First-principles data

crystal  space group  system  functional  remark  result
In2Rh8TiHf5  P2/m, monoclinic  +2.4% equibiaxial strain in (100), other strain components zero  HSE06  -  density of states N(E) averaged over approximately E_F ± 0.4 eV 0.473 states/eV per atom
Cr2FeSrO8  P-3m1, trigonal  ε = +2% along [11-20], all other strain components zero  r2SCAN  -  density of states N(E) averaged over approximately E_F ± 0.4 eV 0.248 states/eV per atom; spin polarization near the Fermi level -99.46 %; maximum local spin moment 3.790 μ_B; strain-induced change in total energy 2.444 meV/atom; uniaxial stress (tension positive) 2.716 GPa
NiPt2Ta3  P21/m, monoclinic  -  PBEsol  -  density of states N(E) averaged over approximately E_F ± 0.4 eV 0.837 states/eV per atom; Hill-averaged shear modulus G_H 47.61 GPa; Young's modulus (Voigt–Reuss–Hill average) 133.8 GPa; Poisson's ratio (Voigt–Reuss–Hill average) 0.405; speed of sound (longitudinal, polycrystalline) 4.162 km s⁻¹; v_t (polycrystal) 1.661 km s⁻¹
Ga5Te6  C2/m  -  optB88-vdW  -  density of states N(E) averaged over approximately E_F ± 0.4 eV 0.328 states/eV per atom
CrAg3F7  Cm, monoclinic  with the lattice vectors of Ag3TiF7  PBEsol  -  density of states N(E) averaged over approximately E_F ± 0.4 eV 0.430 states/eV per atom; spin polarization near the Fermi level 80.43 %; maximum local spin moment 1.848 μ_B
vanadium dioxide  Pa-3, cubic  -  LDA  -  density of states N(E) averaged over approximately E_F ± 0.4 eV 0.669 states/eV per atom; spin polarization near the Fermi level 93.95 %; maximum local spin moment 1.076 μ_B
Cu8CaBaP4  C2/m, monoclinic  -  r2SCAN-L  -  density of states N(E) averaged over approximately E_F ± 0.4 eV 0.355 states/eV per atom
VNa2S2F  C2/m, monoclinic  -  r2SCAN  -  density of states N(E) averaged over approximately E_F ± 0.4 eV 0.312 states/eV per atom; maximum local spin moment 1.670 μ_B
Sn2Se3Te  P-6m2  -  PBEsol  -  density of states N(E) averaged over approximately E_F ± 0.4 eV 0.458 states/eV per atom
Pd5Pt6Si  Cmmm, orthorhombic  with the lattice vectors of Pt6Ni5Si  EV93  -  density of states N(E) averaged over approximately E_F ± 0.4 eV 0.951 states/eV per atom
Pt7LuCa2P3  I-4m2, tetragonal  -  BLYP  -  density of states N(E) averaged over approximately E_F ± 0.4 eV 0.311 states/eV per atom
Al4B3N3As4  R3m, rhombohedral  -  EV93  -  density of states N(E) averaged over approximately E_F ± 0.4 eV 0.206 states/eV per atom
WLaO4  C2/c, monoclinic  +2% equibiaxial strain in (010), other strain components zero  r2SCAN  -  density of states N(E) averaged over approximately E_F ± 0.4 eV 0.447 states/eV per atom; strain-induced change in total energy 11.13 meV/atom; average in-plane stress (tensile positive) 6.426 GPa
Nb12As3P  Fm-3  -  r2SCAN  doubtful: the average over energy may be far from the value at the Fermi level itself, and can even change the other way  density of states N(E) averaged over approximately E_F ± 0.4 eV 0.611 states/eV per atom
IrFeZr2  P4/mmm, tetragonal  all spins aligned parallel  PBEsol  -  density of states N(E) averaged over approximately E_F ± 0.4 eV 0.726 states/eV per atom; spin polarization near the Fermi level 22.83 %; maximum local spin moment 1.127 μ_B
Ru4SiGe  Pmn21  -  LDA  -  density of states N(E) averaged over approximately E_F ± 0.4 eV 0.853 states/eV per atom
AlP2N3  P-3m1, trigonal  -  optB88-vdW  -  density of states N(E) averaged over approximately E_F ± 0.4 eV 0.181 states/eV per atom
Al7Co2Fe2  C2/m, monoclinic  -  BEEF-vdW  -  density of states N(E) averaged over approximately E_F ± 0.4 eV 0.564 states/eV per atom; spin polarization near the Fermi level -16.82 %; maximum local spin moment 1.240 μ_B
Mn2NbZr  I41/amd, tetragonal  magnetic ordering: ferromagnetic  BEEF-vdW  -  density of states N(E) averaged over approximately E_F ± 0.4 eV 0.863 states/eV per atom; spin polarization near the Fermi level -16.72 %; maximum local spin moment 0.255 μ_B
Ti4GeSe10  P-3m1, trigonal  with the lattice vectors of Ti4SnSe10  rev-vdW-DF2  -  density of states N(E) averaged over approximately E_F ± 0.4 eV 0.392 states/eV per atom
Ta5C6  Cmmm  -  PBEsol  doubtful: the cells may differ in a second way, such as a distortion that only some of them made, so their differences needn't come from the stated change  density of states N(E) averaged over approximately E_F ± 0.4 eV 0.181 states/eV per atom
Sn3Mo2Se10  C2/m, monoclinic  -  rev-vdW-DF2  -  density of states N(E) averaged over approximately E_F ± 0.4 eV 0.533 states/eV per atom
WVSe3Te  C2/m, monoclinic  -  LDA  -  density of states N(E) averaged over approximately E_F ± 0.4 eV 0.514 states/eV per atom
Mn4SrBaO8  P-31m, trigonal  -  LDA  -  density of states N(E) averaged over approximately E_F ± 0.4 eV 0.462 states/eV per atom; spin polarization near the Fermi level 68.46 %; maximum local spin moment 3.517 μ_B
WMnZr10  P-1, triclinic  -  HSE06  -  density of states N(E) averaged over approximately E_F ± 0.4 eV 0.933 states/eV per atom
Mg3CdHf4Pd6  Pm  -  MS1  doubtful: the average over energy may be far from the value at the Fermi level itself, and can even change the other way  density of states N(E) averaged over approximately E_F ± 0.4 eV 0.608 states/eV per atom
CV2  Pbcn  -1% uniaxial strain along [100]  PBEsol  -  density of states N(E) averaged over approximately E_F ± 0.4 eV 0.668 states/eV per atom; strain-induced change in total energy 1.313 meV/atom; uniaxial stress (tension positive) -3.392 GPa
Au4Mo  C2/m, monoclinic  +2% biaxial strain parallel to (010)  rMS-RPBEl  -  density of states N(E) averaged over approximately E_F ± 0.4 eV 0.891 states/eV per atom; maximum local spin moment 0.141 μ_B
Al6Ni4RuIr  I4mm, tetragonal  -  HSE06  -  density of states N(E) averaged over approximately E_F ± 0.4 eV 0.239 states/eV per atom
V2CaO4  Cmcm, orthorhombic  -  optPBE-vdW  not the ground state; doubtful  density of states N(E) averaged over approximately E_F ± 0.4 eV 0.498 states/eV per atom
Co2Au2TeO6  C2/m, monoclinic  +3% biaxial strain parallel to (010)  PBEsol  -  density of states N(E) averaged over approximately E_F ± 0.4 eV 0.573 states/eV per atom; spin polarization near the Fermi level -55.50 %; maximum local spin moment 2.509 μ_B; strain-induced change in total energy 15.81 meV/atom; average in-plane stress (tensile positive) 6.133 GPa
ScNb2O6  P21/c  -  r2SCAN  -  density of states N(E) averaged over approximately E_F ± 0.4 eV 0.394 states/eV per atom